DFT results

According to r²SCAN+SOC, MgScPd5Pt in I212121 (remark: doubtful: it includes the strain energy of another functional's geometry) has an energy of mixing from MgScPd6 and MgScPt6 in the P4/mmm structure of -2.649 meV/atom.